Compound; Symmetry; Method; Magnetic moment [Bohr magnetons per atom]
Mg6MnCoO8; P4/mmm, No. 123; PBE+U; 0.12